Simulation summary

r²SCAN with a full core hole gives an O atom (of a hydroxyl; neighbours Ga at 1.84 Å (which has 4 O), In at 2.12 Å (5 O); H at 1.004 Å; 1.0 Å from the defect) at interstitial H (charge +1; as a hydroxyl; nearest metals Ga at 2.4 Å, In at 2.6 Å, Zn at 2.7 Å, Zn at 2.7 Å and Ga at 2.9 Å) in amorphous InGaZnO<sub>4</sub> cooled from the melt at 3 K/ps (1 eV broadening, energy scale calibrated to ZnO's measured peak) (remark: not checked against measurements; a learned potential made the glass) a peak cross-section of the O K-edge absorption (1st of 4 peaks) of 0.66 Mb, a peak cross-section of the O K-edge absorption (2nd of 4 peaks) of 1.06 Mb, a peak cross-section of the O K-edge absorption (3rd of 4 peaks) of 1.31 Mb and a peak cross-section of the O K-edge absorption (4th of 4 peaks) of 0.50 Mb.